Calculated properties

compound	symmetry	method	result
Hf4GaC2	Cmcm	r2SCAN meta-GGA	elastic constant (C44) 99.6 GPa; elastic constant (C55) 139 GPa; elastic constant (C66) 161 GPa
BaAu₂GeS₄	I222	r²SCAN+rVV10	elastic constant (C44) 5.4 GPa; elastic constant (C55) 13.5 GPa; elastic constant (C66) 17.2 GPa
Sr₂HfTiO₆	Fm-3m	r2SCAN meta-GGA	elastic constant (C11) 355 GPa; elastic constant (C12) 95.4 GPa; elastic constant (C44) 98.6 GPa
VO2	P-1	r²SCAN+U	elastic constant (C24) -1.2 GPa; elastic constant (C25) -6.1 GPa; elastic constant (C26) -25.8 GPa; elastic constant (C34) 1.5 GPa; elastic constant (C35) -22.5 GPa; elastic constant (C36) -15.3 GPa